DFT results

Crystal, Symmetry, Case, Functional, Calculated band gap [eV]
cubic GaPdRuZr, No. 216, in the ZrRuCoGa lattice, WC, 0.00
orthorhombic AtBr3, No. 36, -, DD-r²SCANH, 1.50
cubic CuF6Nb, No. 225, -, r²SCAN, 0.66
hexagonal Au2Ta, No. 191, -, WC, 0.00
tetragonal AuHf, No. 123, -, HSE, 0.00
rhombohedral SSe2Zr3, No. 155, -, DFT-LDA, 0.00
hexagonal MgTi5, No. 187, at 15 GPa, HSE, 0.00
AuGaSe2, P42/m, "+2% biaxial strain in the (110) plane, other dimensions held", SCAN0, 4.21